Computed values

Compound  Symmetry  System  Theory  Remark  EA [eV]
Pb5S3Se2  I4/mmm  (110) surface, 6.0 Å film  rev-vdW-DF2  -  3.0
MgZrN2  I41/amd  (101) surface, 8.0 Å film  HSE06 hybrid DFT  -  2.2
KLiCu2Br4  I222  (001) surface, 4.2 Å film  HSE06 hybrid DFT  -  2.3
HfS8TiZr2  -  sheet  HSE12  -  5.1
AlGaSe3(11-20) surface  #161  12.9 Å thin film  TASK  doubtful: the cells may differ in a second way, such as a distortion that only some of them made, so their differences needn't come from the stated change  4.7
Br3InMg(010) surface  #62  7.8 Å thin film  AM05  -  2.7
AgAsGa2Se2(100) surface  #119  4.0 Å thin film  r2SCAN meta-GGA  -  4.2
CrCs2I6In(110) surface  #225  12.5 Å thin film  HSE06 hybrid DFT  not the ground state  5.0